DFT-r2SCAN predicts that Al₃Ca₃Ge₂Ir (P-62m) has an ε2^inter(0.5 eV) of 8.6, an ε2^inter(0.75 eV) of 13, an ε2^inter(1 eV) of 15, an ε2^inter(1.25 eV) of 16, an ε2^inter(1.5 eV) of 16 and an ε2^inter(2 eV) of 16.
DFT-r2SCAN gives CuRhSc₃ (Cmcm) an ε2^inter(0.5 eV) of 78, an ε2^inter(0.75 eV) of 57, an ε2^inter(1 eV) of 31, an ε2^inter(1.25 eV) of 22, an ε2^inter(1.5 eV) of 13 and an ε2^inter(2 eV) of 8.7.
DFT-r2SCAN gives Au₈Bi₃Ca (R3m) an ε2^inter(3 eV) of 17 and an ε2^inter(5 eV) of 6.8.
DFT-r2SCAN predicts that La2Ni4AgSb3 (P-4m2) has an ε2^inter(0.5 eV) of 71, an ε2^inter(0.75 eV) of 31, an ε2^inter(1 eV) of 24, an ε2^inter(1.25 eV) of 19, an ε2^inter(1.5 eV) of 16 and an ε2^inter(2 eV) of 15.